Computed values

Task: estimate the DFT-r2SCAN result for Sc3Cu2Ga3 (space group Cmcm) (remark: metallic, and in good metals electrons carry most of the heat).
Answer: bulk-to-shear modulus ratio 1.65, P-wave velocity VP 5.61 km/s, shear-wave speed cs 3.25 km/s, mean sound speed 3.60 km/s, Debye characteristic temperature 415 K and theoretical minimum κL 1.0 W/(m K)